Simulation summary

r²SCAN run on TcO2 (P42/mnm) finished: magnetic moment = 0.0 μB/atom
r²SCAN run on NaLiBa₂H₆ (Fm-3m, #225) finished: magnetic moment = 0.0 μB/atom
r²SCAN run on Nb₈AsSe (Amm2, #38) finished: magnetic moment = 0.0 μB/atom
r²SCAN run on Ba₂H₂Te (P-3m1, #164) finished: magnetic moment = 0.0 μB/atom